Calculated properties

Task: estimate the DFT-HSE06 result for Cu₈TeSe₃S₄ [P1] (remark: doubtful: it includes the strain energy of another functional's geometry).
Answer: excess enthalpy over a mechanical mixture of Cmc21 Cu₂TeS and Cmc21 Cu₂SeS 1.975 meV/atom

Task: estimate the DFT-HSE06 result for Cu₈Te₃SeS₄ [P1] (remark: doubtful: it includes the strain energy of another functional's geometry).
Answer: excess enthalpy over a mechanical mixture of Cmc21 Cu₂TeS and Cmc21 Cu₂SeS 2.269 meV/atom